Q: What does GFN1-xTB (tight binding) give for MoW$_{2}$ZrSe$_{3}$S$_{5}$ [Pm] (+1% uniaxial strain parallel to [100]) (remark: doubtful: it relaxed to a cell whose proportions differ from the given one's by over 8%)?
A: The calculated bandgap is 0.07 eV.

Q: What does DFT (PBEsol) give for CmPd$_{3}$ [Pm$\bar{3}$m]?
A: The formation enthalpy is -0.79 eV per atom.

Q: What does DFT (r2SCAN) give for Zr2CoPtCu2Ga2 [P-4m2]?
A: The mean atomic volume is 15.0 Å^3/atom.

Q: What does PET-MAD-S 1.6+D3(BJ) (machine-learned potential) give for MgRb$_{2}$IBr$_{3}$ [Immm] (remark: without LO-TO splitting)?
A: The highest optical phonon frequency at Γ is 212 cm^-1.